Calculations on the barium tin phosphide Ba₃SnP₄ [Pnma] with r2SCAN+rVV10 shifted to the HSE06 gap yield a long-wavelength refractive index of 3.36, an electronic contribution to the dielectric constant of 11.3, an optical constant n at 589 nm of 3.35, a long-wavelength Δn of 0.690, a 589 nm birefringence of 1.077 and an absorption threshold for vertical transitions at α = 1 μm⁻¹ of 1.30 eV.
With r2SCAN+U shifted to the HSE06 gap, we obtain for α-CoO₆V₂ a long-wavelength refractive index of 2.38, an electronic contribution to the dielectric constant of 5.66, an optical constant n at 589 nm of 2.52, a long-wavelength Δn of 0.246, a 589 nm birefringence of 0.299 and an Abbe number Vd of 12.
With r2SCAN+U shifted to the HSE06 gap, we obtain for CuFe2Ti3(PO4)6 [P1] a long-wavelength refractive index of 1.83, an electronic contribution to the dielectric constant of 3.33, an optical constant n at 589 nm of 1.88, a long-wavelength Δn of 0.037, a 589 nm birefringence of 0.043 and an absorption threshold for vertical transitions at α = 1 μm⁻¹ of 3.03 eV.
With r2SCAN+rVV10 shifted to the HSE06 gap, we obtain for Tl4InBr7 [C2/m] a long-wavelength refractive index of 2.13, an electronic contribution to the dielectric constant of 4.52, an optical constant n at 589 nm of 2.23, a long-wavelength Δn of 0.063, a 589 nm birefringence of 0.078 and an absorption threshold for vertical transitions at α = 1 μm⁻¹ of 3.09 eV.
Calculations on the manganese iron sulfide MnFeS₂ [P4̄m2] with r2SCAN+rVV10 shifted to the HSE06 gap yield a long-wavelength refractive index of 2.53, an electronic contribution to the dielectric constant of 6.41, an optical constant n at 589 nm of 2.73, a long-wavelength Δn of 0.485, a 589 nm birefringence of 0.625 and an absorption threshold for vertical transitions at α = 1 μm⁻¹ of 2.77 eV.
Calculations on K2PbUO6 [Fm-3m] with r2SCAN shifted to the HSE06 gap with spin–orbit coupling yield a long-wavelength refractive index of 2.17, an electronic contribution to the dielectric constant of 4.70, an optical constant n at 589 nm of 2.30, an absorption threshold for vertical transitions at α = 1 μm⁻¹ of 2.86 eV, a calculated absorption onset energy minus bandgap of 0.14 eV and an absorption threshold for vertical transitions at α = 10 μm⁻¹ of 3.19 eV.
Calculations on C₄H₂₀N₁₈O₂ [P1̄] with r2SCAN+rVV10 shifted to the HSE06 gap yield a long-wavelength refractive index of 1.67, an electronic contribution to the dielectric constant of 2.79, an optical constant n at 589 nm of 1.69, a long-wavelength Δn of 0.307, a 589 nm birefringence of 0.328 and an Abbe number Vd of 42.
Calculations on AsNaTe₂ [C2] with r2SCAN+rVV10 shifted to the HSE06 gap yield a long-wavelength refractive index of 3.52, an electronic contribution to the dielectric constant of 12.4, an optical constant n at 589 nm of 4.54, a long-wavelength Δn of 0.990, a 589 nm birefringence of 2.582 and an absorption threshold for vertical transitions at α = 1 μm⁻¹ of 1.29 eV.